| crystal | symmetry | case | functional | result |
|---|---|---|---|---|
| sodium chloride NaCl | - | (110)-cut slab, thickness of about 8 Å, with substitution of the outermost Na by Ag | PBE+rVV10L | ionization energy 6.62 eV |
| orthorhombic TiVGe2Si2 | #22 | (110) surface, thickness t = 8.2 Å | LDA | work function 4.29 eV |
| face-centered cubic Ti | - | neutral B_{i}, periodic cell with 27 atoms | LDA | density of states within about 0.4 eV of the Fermi level 1.475 states/eV per atom |
| HfSi2N4 | P21/m | - | HSE06@PBE | theoretical band gap 3.58 eV |